At the ωB97X-D3(BJ) level, gaseous SiF2I⁺ (singlet, cation of: difluoroiodosilyl radical) shows a zero-point energy of 0.203 eV. At the ωB97X-D3(BJ) level, gaseous Zn(iPr)2 (name: diisopropylzinc) shows a zero-point energy of 5.071 eV. According to ωB97X-D3(BJ), gaseous PCl2(OSiMe3)⁺ (doublet, cation of: dichloro(trimethylsiloxy)phosphine) has a zero-point energy of 3.290 eV. According to ωB97X-D3(BJ), gaseous SeO(OH)⁺ (singlet, cation of: hydroxooxoselenium) has a zero-point energy of 0.466 eV. According to ωB97X-D3(BJ), gaseous AlH2(OMe) (name: dihydrido(methoxo)aluminium) has a zero-point energy of 1.516 eV, a lowest harmonic wavenumber of 118 cm-1 and a highest harmonic wavenumber of 3103 cm-1. According to ωB97X-D3(BJ), gaseous Hf(NMe2)2⁺ (doublet, cation of: bis(dimethylamido)hafnium) has a zero-point energy of 4.469 eV. At the ωB97X-D3(BJ) level, gaseous HBr⁺ (doublet, cation of: hydrogen bromide) shows a zero-point energy of 0.155 eV and a harmonic wavenumber of 2499 cm-1. At the ωB97X-D3(BJ) level, gaseous Ru(CO)4 (name: tetracarbonylruthenium) shows a zero-point energy of 0.898 eV. According to ωB97X-D3(BJ), gaseous ZrCl4(NHMe2) (name: tetrachloro(dimethylamine)zirconium) has a zero-point energy of 2.769 eV. According to ωB97X-D3(BJ), gaseous Se(OMe) (name: methoxoselenium) has a zero-point energy of 1.140 eV, a lowest harmonic wavenumber of 112 cm-1 and a highest harmonic wavenumber of 3157 cm-1. According to ωB97X-D3(BJ), gaseous InH2(OiPr)⁻ (doublet, anion of: dihydrido(isopropoxo)indium) has a zero-point energy of 2.925 eV. According to ωB97X-D3(BJ), gaseous IrH(PF3)4 (name: hydridotetrakis(trifluorophosphine)iridium) has a zero-point energy of 1.416 eV. At the ωB97X-D3(BJ) level, gaseous GeHEt2 (name: diethylhydridogermanium) shows a zero-point energy of 3.774 eV. At the ωB97X-D3(BJ) level, gaseous CuCp(C2Me2)⁺ (doublet, cation of: (2-butyne)(cyclopentadienyl)copper) shows a zero-point energy of 4.594 eV. At the ωB97X-D3(BJ) level, gaseous SbOF⁻ (doublet, anion of: fluorooxoantimony) shows a zero-point energy of 0.094 eV. At the ωB97X-D3(BJ) level, gaseous PtCl⁺ (triplet, cation of: platinum monochloride) shows a zero-point energy of 0.028 eV and a harmonic wavenumber of 452 cm-1. At the ωB97X-D3(BJ) level, gaseous TeO2(OH) (name: hydroxodioxotellurium) shows a zero-point energy of 0.488 eV, a lowest harmonic wavenumber of 101 cm-1 and a highest harmonic wavenumber of 3808 cm-1. At the ωB97X-D3(BJ) level, gaseous MoFCl2⁺ (triplet, cation of: dichlorofluoromolybdenum) shows a zero-point energy of 0.128 eV. According to ωB97X-D3(BJ), gaseous Bi(OMe)⁺ (doublet, cation of: methoxobismuth) has a zero-point energy of 1.125 eV, a lowest harmonic wavenumber of 107 cm-1 and a highest harmonic wavenumber of 3183 cm-1. At the ωB97X-D3(BJ) level, gaseous Pt(O2CH)⁻ (singlet, rearranged, anion of: (formato)platinum) shows a zero-point energy of 0.619 eV, a lowest harmonic wavenumber of 128 cm-1 and a highest harmonic wavenumber of 2966 cm-1. According to ωB97X-D3(BJ), gaseous AsO2H⁺ (doublet, cation of: hydridodioxoarsenic) has a zero-point energy of 0.347 eV. At the ωB97X-D3(BJ) level, gaseous IrCp(CO)(PMe3) (name: carbonyl(cyclopentadienyl)(trimethylphosphine)iridium) shows a zero-point energy of 5.710 eV. According to ωB97X-D3(BJ), gaseous SeCl(OMe) (name: chloro(methoxo)selenium) has a zero-point energy of 1.191 eV, a lowest harmonic wavenumber of 104 cm-1 and a highest harmonic wavenumber of 3160 cm-1. At the ωB97X-D3(BJ) level, gaseous Se(CF3)Cl (name: chloro(trifluoromethyl)selenium) shows a zero-point energy of 0.430 eV, a lowest harmonic wavenumber of 55 cm-1 and a highest harmonic wavenumber of 1208 cm-1. According to ωB97X-D3(BJ), gaseous Sb(OEt)2⁺ (singlet, cation of: diethoxoantimony) has a zero-point energy of 3.861 eV. At the ωB97X-D3(BJ) level, gaseous BBr3(PMe3) (name: tribromo(trimethylphosphine)boron) shows a zero-point energy of 3.335 eV. At the ωB97X-D3(BJ) level, gaseous GeH3(iBu) (name: isobutylgermane) shows a zero-point energy of 3.983 eV. At the ωB97X-D3(BJ) level, gaseous CrCl⁻ (septet, anion of: chromium monochloride) (remark: a ground state's spin is unsure) shows a zero-point energy of 0.015 eV and a harmonic wavenumber of 241 cm-1. At the ωB97X-D3(BJ) level, gaseous HfH2⁻ (doublet, anion of: hafnium dihydride) shows a zero-point energy of 0.194 eV. At the ωB97X-D3(BJ) level, gaseous MoOBr3⁻ (triplet, anion of: tribromooxomolybdenum) shows a zero-point energy of 0.148 eV, a lowest harmonic wavenumber of 48 cm-1 and a highest harmonic wavenumber of 1042 cm-1. According to ωB97X-D3(BJ), gaseous SiCpH2⁺ (singlet, cation of: (cyclopentadienyl)dihydridosilicon) has a zero-point energy of 2.770 eV. According to ωB97X-D3(BJ), gaseous Si(O)Me (name: methyloxosilicon) has a zero-point energy of 1.063 eV, a lowest harmonic wavenumber of 79 cm-1 and a highest harmonic wavenumber of 3182 cm-1.